Computed values

| formula | symmetry | system | theory | remark | result |
|---|---|---|---|---|---|
| ordered Hf₀.₅Zr₀.₅O₂ | Pc, No. 7 | W_Hf–Al_Zr, polar orthorhombic phase, Hf and Zr in alternate (001) planes, charge -2, spin 3/2, about C1 symmetry, nucleus: O with 1 Hf at 2.03 Å and 2 Zr at 2.03 to 2.14 Å, 2.89 Å from the atom with the most spin | DFT-HSE06 | - | isotropic ¹⁷O hyperfine coupling a -7.09 MHz; axial ¹⁷O hyperfine coupling b (A∥ = a + 2b) -0.82 MHz; net spin on the atom (in its Voronoi cell) 0.030 electrons; net s spin on the atom (in its PAW sphere) 0.002 electrons; net p spin on the atom (in its PAW sphere) 0.008 electrons |
| monoclinic HfO₂ | P2₁/c, No. 14 | Ti_Hf–F_O, charge 0, spin 1/2, on the O site with 3 Hf at a mean 2.08 Å, about C1 symmetry, nucleus: Hf with 7 O at 2.06 to 2.26 Å, 3.33 Å from the atom with the most spin | DD-PBE0 on HSE06 geometries | hardly checked against measurements for such a metal; the isotropic part lacks core polarization | isotropic ¹⁷⁷Hf hyperfine coupling a 8.89 MHz; axial ¹⁷⁷Hf hyperfine coupling b (A∥ = a + 2b) 0.25 MHz |